Simulation summary

| Crystal | Symmetry | Functional | Mixing energy relative to Rb4Al5In and Rb4InGa5 in the Imm2 structure [meV per atom] |
|---|---|---|---|
| Rb4AlInGa4 | Imm2 | PBEsol | -8.309 |